DFT results

According to r2SCAN, mode I cleavage on (111) in AlP (aluminum phosphide) in F-43m (interlayer spacing 2.37 Å at the cut, Al termination on one face and P on the other) (remark: not checked against measurements; may depend on the slab's thickness) has an ideal work of separation to form two surfaces relaxed with (1×1) periodicity of 3.63 J/m^2, a rigid W_sep (both faces together, unrelaxed) of 3.72 J/m^2 and a rigid separation energy per cut bond of 3.01 eV.
According to r2SCAN, mode I cleavage on (311) in Pt (platinum) in Fm-3m (split where the atomic layer spacing is 1.19 Å) (remark: not checked against measurements; a lower, probably false magnetic state was set aside) has an ideal work of separation to form two surfaces relaxed with (1×1) periodicity of 3.97 J/m^2, a rigid W_sep (both faces together, unrelaxed) of 4.36 J/m^2, a peak tensile stress in unrelaxed cleavage of 27.3 GPa, an opening δ at σ_max of 0.55 angstrom and a rigid separation energy per cut bond of 0.50 eV.
According to PBEsol on rescaled r²SCAN geometries, mode I cleavage on (11-20) in Bi (bismuth) in R-3m (A7, stepped fracture path, surface cell a = 7.85 Å, b = 8.69 Å, γ = 108°) (remark: not checked against measurements; may depend on the slab's thickness) has an ideal work of separation to form two relaxed surfaces in the most favorable configuration found with r2SCAN of 1.11 J/m^2.
At the r²SCAN+rVV10 on r²SCAN geometries level, mode I cleavage on (211) in SrO (strontium oxide) in Fm-3m (both surfaces Sr–O terminated, initial interplanar distance 1.05 Å at the cleavage plane) (remark: not checked against measurements; may depend on the slab's thickness) shows an ideal work of separation to form two surfaces relaxed with (1×1) periodicity of 3.36 J/m^2.
At the PBEsol on rescaled r²SCAN geometries level, cleavage on the (110) plane of CuAu in P4/mmm (L10 structure, with a stepped cut in a cell of 2.84 × 7.18 Å) (remark: not checked against measurements) shows an ideal work of separation to form two relaxed surfaces in the most favorable configuration found with r2SCAN of 2.84 J/m^2.
According to r2SCAN, cleavage through a sheet of Zn on Mo sites in the (100) plane of Mo in Im-3m (2.52 Zn per nm² or 1 per 4 primitive cells of the plane, neutral cell, cut between atomic planes 1.58 Å apart) (remark: not checked against measurements; r2SCAN probably overstates the clean faces' magnetism) has a Griffith work of fracture after relaxation (both fracture surfaces together) of 6.03 J/m^2.
At the r2SCAN level, mode I cleavage on (10-10) in Pd2Al3 in P-3m1 (D513 structure, cut between atomic planes 1.22 Å apart, with Al outermost on one side and Pd and Al on the other, reconstructed in a cell of 5.16 × 8.43 Å) (remark: not checked against measurements) shows an ideal work of separation to form two relaxed surfaces in the most favorable configuration found with r2SCAN of 3.06 J/m^2.
According to RPBE on rescaled r²SCAN geometries, cleavage fracture on a (0001) plane decorated with Al_Ru substitutional defects in Ru (ruthenium) in P63/mmc (Al coverage 5.26 atoms nm⁻² or 1 per 3 primitive 1×1 cells, no net cell charge, cleavage through a 2.13 Å interlayer gap) (remark: not checked against measurements) has a Griffith work of fracture after relaxation (both fracture surfaces together) of 4.09 J/m^2.
At the r2SCAN level, mode I cleavage on (101) in NbAl3 (niobium trialuminide) in I4/mmm (D0₂₂, 0.87 Å interlayer spacing across the cut, pure-Al outer layer on each face) (remark: not checked against measurements; r2SCAN probably overstates the clean faces' magnetism) shows an ideal work of separation to form two surfaces relaxed with (1×1) periodicity of 4.60 J/m^2, a rigid W_sep (both faces together, unrelaxed) of 4.70 J/m^2, a peak tensile stress in unrelaxed cleavage of 28.7 GPa, an opening δ at σ_max of 0.67 angstrom and a rigid separation energy per cut bond of 0.53 eV.
At the RPBE on rescaled r²SCAN geometries level, decohesion at a (111) layer of interstitial hydrogen atoms in Ir (iridium) in Fm-3m (hydrogen sheet concentration 15.63/nm², equivalent to 1 in each primitive planar cell, neutral supercell, split at an interlayer distance of 2.22 Å) (remark: not checked against measurements) shows a Griffith work of fracture after relaxation (both fracture surfaces together) of 0.816 J/m^2.
According to PBEsol on rescaled r²SCAN geometries, mode I cleavage on (0001) in SiC (silicon carbide) in P63mc (6H, interlayer spacing 1.89 Å at the cut, complementary Si- and C-terminated faces) (remark: not checked against measurements; may depend on the slab's thickness) has an ideal work of separation to form two surfaces relaxed with (1×1) periodicity of 7.38 J/m^2 and a rigid W_sep (both faces together, unrelaxed) of 7.88 J/m^2.